MnRh5Au2 (#139) by DFT-PBEsol (remark: not the ground state) => density of states within about 0.2 eV of the Fermi level 1.019 states/eV per atom, spin polarisation near the Fermi level 28.63 %, shear modulus (Hill average) 102.5 GPa, Young's modulus (Hill average) 268.2 GPa, elastic constant C11 343.7 GPa, elastic constant C12 187.8 GPa
W3CrB4 (Imm2), -1.5% uniaxial strain along [100] by DFT-r2SCAN => density of states within about 0.2 eV of the Fermi level 0.393 states/eV per atom, energy relative to the unstrained cell 3.524 meV/atom, uniaxial stress, positive in tension -7.554 GPa
HfTa4Mo (#38) by AM05 => density of states within about 0.2 eV of the Fermi level 1.332 states/eV per atom
LaCuInGa2 (Imm2) by BEEF-vdW => density of states within about 0.2 eV of the Fermi level 0.348 states/eV per atom
Pd3Si (Pm-3m), on the lattice of Ni3Si by DFT-r2SCAN => density of states within about 0.2 eV of the Fermi level 0.227 states/eV per atom, mean Fermi velocity 3.354 10⁵ m/s, shear modulus (Hill average) 229.2 GPa, Young's modulus (Hill average) 625.9 GPa, elastic constant C11 958.7 GPa, elastic constant C12 684.5 GPa
Sn3S2Te4 (#156), +4.5% uniaxial strain along [11-20], other dimensions held by HSE06+D3(BJ) => density of states within about 0.2 eV of the Fermi level 0.129 states/eV per atom
Cu4Si (I4/m), +1% uniaxial strain along [110], other dimensions held by DFT (LDA) => density of states within about 0.2 eV of the Fermi level 0.255 states/eV per atom
TiWCSi (#160), -1.2% biaxial strain in the (0001) plane by DFT-HSE06 => density of states within about 0.2 eV of the Fermi level 0.603 states/eV per atom, mean Fermi velocity 4.764 10⁵ m/s
Ag2Al (Cmmm), +1% uniaxial strain along [010] by WC => density of states within about 0.2 eV of the Fermi level 0.256 states/eV per atom
delta-AuSn (P63/mmc), +1.5% uniaxial strain along [0001] by DFT-PBEsol => density of states within about 0.2 eV of the Fermi level 0.332 states/eV per atom, mean Fermi velocity 11.53 10⁵ m/s, uniaxial stress, positive in tension 1.881 GPa
VWGe4 (#12), -1.6% biaxial strain in the (100) plane by DFT-r2SCAN => density of states within about 0.2 eV of the Fermi level 0.348 states/eV per atom, energy relative to the unstrained cell 9.543 meV/atom, mean in-plane stress, positive in tension -6.352 GPa
BaSrAu3 (Amm2), at 2 GPa by PBEsol+D3(BJ) => density of states within about 0.2 eV of the Fermi level 0.443 states/eV per atom
AgZnBi (#12), +2.4% biaxial strain in the (010) plane, other dimensions held by DFT-PBEsol => density of states within about 0.2 eV of the Fermi level 0.231 states/eV per atom, energy relative to the unstrained cell 9.605 meV/atom, mean in-plane stress, positive in tension 2.737 GPa
Fe5Pt2PdNi2 (#123), -2.4% biaxial strain in the (100) plane by DFT-r2SCAN => density of states within about 0.2 eV of the Fermi level 0.622 states/eV per atom, spin polarisation near the Fermi level -57.04 %, largest spin moment on one atom 3.084 μB
CuNiO2 (I4122), +2% biaxial strain in the (100) plane by DFT-r2SCAN => density of states within about 0.2 eV of the Fermi level 0.638 states/eV per atom, mean in-plane stress, positive in tension 4.278 GPa
MoCo7 (#187) by TM => density of states within about 0.2 eV of the Fermi level 0.837 states/eV per atom, spin polarisation near the Fermi level -41.76 %, largest spin moment on one atom 1.714 μB
BaAlBr6 (#225) by r2SCAN-L => density of states within about 0.2 eV of the Fermi level 1.379 states/eV per atom
TiFe4In (#216), +0.8% biaxial strain in the (111) plane by DFT-r2SCAN (remark: doubtful) => density of states within about 0.2 eV of the Fermi level 0.856 states/eV per atom, spin polarisation near the Fermi level -37.92 %, largest spin moment on one atom 2.529 μB, orbital moment of the most magnetic element 0.043 μB, energy relative to the unstrained cell 1.715 meV/atom, mean in-plane stress, positive in tension 2.142 GPa
NdRh2Cd (#51) by WC => density of states within about 0.2 eV of the Fermi level 6.450 states/eV per atom
Pd2Ni3In2 (C2/m), +3% shear strain between [100] and [010] by DFT-HSE06 => density of states within about 0.2 eV of the Fermi level 0.390 states/eV per atom, energy relative to the unstrained cell 2.367 meV/atom, shear stress 1.791 GPa
LiMgPdSn-type MnFeCoGa, +1.5% biaxial strain in the (001) plane by WC => density of states within about 0.2 eV of the Fermi level 0.894 states/eV per atom, mean Fermi velocity 1.150 10⁵ m/s, spin polarisation near the Fermi level 88.88 %, largest spin moment on one atom 2.536 μB
MnCo4Al2In (#47) by DFT-PBEsol => density of states within about 0.2 eV of the Fermi level 0.556 states/eV per atom, spin polarisation near the Fermi level 49.56 %, largest spin moment on one atom 2.690 μB
Ni3Zn3Ga2 (#47) by HSEsol => density of states within about 0.2 eV of the Fermi level 0.283 states/eV per atom
Ti2ZrSeTe5 (P3m1) by HSE06+D3(BJ) => density of states within about 0.2 eV of the Fermi level 0.223 states/eV per atom
Ti3C2N (Immm), at 3 GPa by DFT-r2SCAN => density of states within about 0.2 eV of the Fermi level 0.245 states/eV per atom
Mn2SeTe (#59), +3% biaxial strain in the (001) plane by DFT-PBEsol (remark: not the ground state) => density of states within about 0.2 eV of the Fermi level 0.640 states/eV per atom, spin polarisation near the Fermi level -25.68 %, largest spin moment on one atom 3.908 μB, energy relative to the unstrained cell 10.61 meV/atom, mean in-plane stress, positive in tension 3.007 GPa
CrCo2 (#63), +1% biaxial strain in the (001) plane by DFT-PBEsol => density of states within about 0.2 eV of the Fermi level 1.127 states/eV per atom, energy relative to the unstrained cell 3.817 meV/atom, mean in-plane stress, positive in tension 5.763 GPa
Au3Cu (Pm-3m), -1% biaxial strain in the (111) plane by DFT-PBEsol (remark: doubtful) => density of states within about 0.2 eV of the Fermi level 0.304 states/eV per atom, mean Fermi velocity 8.578 10⁵ m/s, energy relative to the unstrained cell 1.231 meV/atom
SbOI3 (#12) by r2SCAN+D3(BJ) => density of states within about 0.2 eV of the Fermi level 0.426 states/eV per atom
Fe6GaCd (#123), on the lattice of Fe6GaIn by DFT-r2SCAN => density of states within about 0.2 eV of the Fermi level 0.647 states/eV per atom, spin polarisation near the Fermi level -54.79 %, elastic constant C11 127.2 GPa, elastic constant C12 148.6 GPa, elastic constant C13 136.6 GPa, elastic constant C33 157.7 GPa
CoNb (#221), on the lattice of CoV by DFT (LDA) => density of states within about 0.2 eV of the Fermi level 1.539 states/eV per atom, mean Fermi velocity 3.917 10⁵ m/s, largest spin moment on one atom 0.000 μB
Sn3S2SeTe3 (#146) by rev-vdW-DF2 => density of states within about 0.2 eV of the Fermi level 0.422 states/eV per atom